We ran r2SCAN+rVV10 on an N atom (in F2N; bonded to 2 F, and to C of the surface) of reacted NF3 (split into CH3F2N (with CH3 from the slab, with no bond to the surface) and F (on Si)) on SiO2 (amorphous, Si-CH3 coverage 4.1 nm⁻²) (coverage 0.69 × 10¹⁴ cm⁻²) (remark: one small patch, and a learned potential made the glass; other products may be lower) and found that its bond length N-F is 1.42 Å, its bond length N-C (to the surface) is 1.46 Å and its height above the adsorbate-free surface's top heavy atom is 1.7 Å.
We ran r2SCAN+rVV10 on an N atom (bonded to 3 F, and to Al of the surface) of intact adsorbed NF3 on bare AlN(10-10) surface (coverage 1.08 × 10¹⁴ cm⁻²) (remark: at best metastable, as a reacted form is lower) and found that its bond length N-F is 1.36 Å, its bond length N-Al (to the surface) is 2.27 Å and its height above the adsorbate-free surface's top heavy atom is 2.0 Å.